First-principles data

rhombohedral CdCr₂C in R3m, No. 160 (constrained to the Cr₂AlC lattice) was studied in r²SCAN, where its stiffness matrix element C13 equals 205.9 GPa, its stiffness matrix element C33 equals 477.6 GPa, its stiffness matrix element C44 equals 138.6 GPa, its VRH Poisson's ratio equals 0.286, its longitudinal sound velocity v_l (polycrystalline) equals 7.426 km/s and its isotropic aggregate V_S equals 4.064 km/s.
tetragonal Cu₂Ag₂Co in I4/mmm, No. 139 was studied in r²SCAN, where its stiffness matrix element C13 equals 119.6 GPa, its stiffness matrix element C33 equals 144.1 GPa, its stiffness matrix element C44 equals 63.12 GPa, its maximum site-projected spin moment equals 1.849 Bohr magnetons, its orbital contribution to the magnetic moment of the most magnetic element equals 0.084 Bohr magnetons and its VRH Poisson's ratio equals 0.358.
hexagonal Ga₂Ni₄GdLa in P6̄m2, No. 187 was studied in GGA-PBEsol, where its stiffness matrix element C13 equals 56.47 GPa, its stiffness matrix element C33 equals 109.9 GPa, its stiffness matrix element C44 equals 26.68 GPa, its maximum site-projected spin moment equals 6.895 Bohr magnetons, its VRH Poisson's ratio equals 0.320 and its longitudinal sound velocity v_l (polycrystalline) equals 4.178 km/s.
tetragonal YBaSe₂H in P4/mmm, No. 123 was studied in GGA-PBEsol, where its stiffness matrix element C13 equals 14.38 GPa, its stiffness matrix element C33 equals 92.58 GPa, its stiffness matrix element C44 equals 18.59 GPa, its VRH Poisson's ratio equals 0.254, its longitudinal sound velocity v_l (polycrystalline) equals 4.315 km/s and its isotropic aggregate V_S equals 2.477 km/s.
tetragonal ZrSr₂O₂S₂ in I4/mmm, No. 139 was studied in GGA-PBEsol, where its stiffness matrix element C13 equals 31.73 GPa, its stiffness matrix element C33 equals 130.1 GPa, its stiffness matrix element C44 equals 35.94 GPa, its median optical excitation energy equals 6.302 eV, its VRH Poisson's ratio equals 0.244 and its longitudinal sound velocity v_l (polycrystalline) equals 6.007 km/s.
MnCo4Fe4 in I4/mmm was studied in GGA-PBEsol (remark: doubtful), where its stiffness matrix element C13 equals 107.0 GPa, its stiffness matrix element C33 equals 299.3 GPa, its stiffness matrix element C44 equals 206.3 GPa, its maximum site-projected spin moment equals 1.619 Bohr magnetons, its VRH Poisson's ratio equals 0.163 and its longitudinal sound velocity v_l (polycrystalline) equals 6.323 km/s.
As measured, CdTe (zincblende, F-43m) has a Poisson's ratio of 0.41. rhombohedral CdTe in R3̄m, No. 166 was studied in rev-vdW-DF2, where its stiffness matrix element C13 equals 9.87 GPa, its stiffness matrix element C33 equals 25.01 GPa, its stiffness matrix element C44 equals 9.36 GPa and its VRH Poisson's ratio equals 0.269.
rhombohedral Sc₂ZnO in R3̄m, No. 166 was studied in GGA-PBEsol, where its stiffness matrix element C13 equals 68.72 GPa, its stiffness matrix element C33 equals 177.2 GPa, its stiffness matrix element C44 equals 67.49 GPa, its VRH Poisson's ratio equals 0.259, its longitudinal sound velocity v_l (polycrystalline) equals 6.326 km/s and its isotropic aggregate V_S equals 3.606 km/s.